DFT results

compound & symmetry & system & measured & method & remark & result \\
\hline
Ag3Zn7 & P3m1 & Sn substituting for Zn (site 6 of 7), 4.76% Sn & - & revPBE & doubtful & density of states N(E) averaged over approximately E$_F$ ± 0.4 eV 0.265 states/eV per atom \\
Ga2PSb & R3m & - & - & PBE & - & density of states N(E) averaged over approximately E$_F$ ± 0.2 eV 0.048 states/eV per atom \\
MoNbS$_4$ & #8 & isolated sheet, 3 layers & - & optB88-vdW & - & calculated band gap 0.00 eV \\
NbWMo & P3m1 & neutral W vacancy, 27-atom cell, from the pure elements & - & PBEsol & - & formation energy E$_f$ 4.18 eV \\
Cr$_3$GeN (100) & #113 & 10.6 Å film & - & PBEsol & doubtful: it includes the strain energy of another functional's geometry & surface energy 2.44 J m⁻² \\
RhFe & - & (110)-oriented film, about 10 Å thick, with In for the outermost Fe & - & LDA & - & density of states N(E) averaged over approximately E$_F$ ± 0.2 eV 0.756 states/eV per atom; spin polarisation of the electronic states near the Fermi level -40.28 %; highest spin magnetic moment among all atomic sites 3.187 μ_B \\
ordered In$_{0.75}$Ga$_{0.25}$Se & #8 & isolated sheet, 2 layers & - & HSE06@PBE & doubtful & electron affinity 4.43 eV \\
Mg$_2$Ba & - & (10$\bar{1}$0)-oriented film, about 11 Å thick, with In for the outermost Mg & - & vdW-DF-C09 & - & density of states N(E) averaged over approximately E$_F$ ± 0.2 eV 0.845 states/eV per atom \\
Mo$_2$WNbSe$_8$ & #25 & - & - & optB86b-vdW & - & density of states N(E) averaged over approximately E$_F$ ± 0.4 eV 0.292 states/eV per atom \\
FeCo & #187 & - & Fe0.5Co0.5 (B2, Pm-3m): ordered moment 3 μB (for Fe, ordered alloy, approximate value, polarised neutron diffraction) & PBEsol & doubtful & highest spin magnetic moment among all atomic sites 0.202 μ_B \\
ordered Ge$_{2.5}$Si$_{0.5}$N$_4$ & #166 & bismuth substituting for germanium (4-fold site), 1 in 10 & - & SCAN & doubtful & net spin magnetization integrated over the cell 0.436 μ_B; highest spin magnetic moment among all atomic sites 0.078 μ_B \\
AlGa$_2$P$_2$As & #156 & - & - & PBE+D3 & doubtful: it includes the strain energy of another functional's geometry & formation enthalpy -0.45 eV/atom \\
L12 AuCu$_3$ (111) & - & 6.4 Å film & bulk AuCu3 (Pm-3m): band gap 0 eV (a metal, no gap) & optB86b-vdW & - & calculated band gap 0.00 eV \\
TaSe$_2$ & #194 & isolated sheet, 2 layers & - & LDA & - & density of states N(E) averaged over approximately E$_F$ ± 0.2 eV 0.787 states/eV per atom \\
BiSbTe$_3$ & #1 & neutral bismuth antisite on the antimony site (site 3 of 3), 30-atom cell, from the pure elements & - & LDA & doubtful: it includes the strain energy of another functional's geometry & formation energy E$_f$ -0.27 eV \\
Zr$_2$N$_2$O (001) & #62 & 16.8 Å film & - & PBEsol & - & ionization potential (IP) 4.88 eV \\
ordered AlP$_{0.5}$As$_{0.5}$ & #8 & - & - & RPBE+D3 & - & calculated width of the largest electronic gap close to E$_F$ 1.489 eV; calculated gap between the highest occupied and lowest unoccupied levels 1.489 eV \\
TiSn3Se8 & P-3m1 & Sb substituting for Sn (site 2 of 2), 1 in 9 & - & PBE & doubtful: it includes the strain energy of another functional's geometry & ΔE$_{sub}$ 0.64 eV \\
ZrHf$_2$Se$_3$Te$_3$ & #8 & isolated sheet, 2 layers & - & PBEsol & - & calculated band gap 0.00 eV \\
Al$_3$Ir (111) & #221 & 8.9 Å film & - & PBEsol & doubtful: the k-mesh, or the interpolation on it, may be too coarse & density of states N(E) averaged over approximately E$_F$ ± 0.2 eV 0.306 states/eV per atom \\
hexagonal Y$_2$O$_3$ (0001) & #164 & 17.3 Å film & Y2O3 (Ia-3): electron affinity 1.84 eV & HSE06@PBE & - & electron affinity 1.58 eV \\
YScO$_3$ & #161 & - & YScO3 (amorphous): band gap 6.0 eV (film) & HSEsol & - & calculated width of the largest electronic gap close to E$_F$ 6.221 eV; calculated gap between the highest occupied and lowest unoccupied levels 6.221 eV \\
ordered TiGa$_{0.5}$Al$_{0.5}$ (110) & #47 & 9.2 Å film & - & PBEsol+SOC & - & density of states N(E) averaged over approximately E$_F$ ± 0.2 eV 1.102 states/eV per atom \\
Nb$_2$Pb$_4$AlScO$_{12}$ & #38 & - & - & PBE & - & atomic volume 13.4 A^3/atom \\